Calculated properties

Q: What does HSE06 give for a substitutional magnesium impurity at the vanadium site (Mg_V) in A15 V3Ir (1 in 24)?
A: The substitution energy E_sub is 1.82 eV.